- orthorhombic MoNb₃O₈ (space group #65), under biaxial strain of -3% in the (100) plane: r2SCAN lattice constant a 6.682 Å, unit cell dimension b 7.007 Å, cell length c 5.734 Å, volumetric mass density 6.218 g/cm3, avg. NN distance rNN 1.975 Å, shortest Nb nearest-neighbour distance 1.937 Å
- orthorhombic SnNiCuAu (space group #31), -0.5% [001] uniaxial strain: PET-OMat-S (machine-learned potential) volume 15.4 Å³ per atom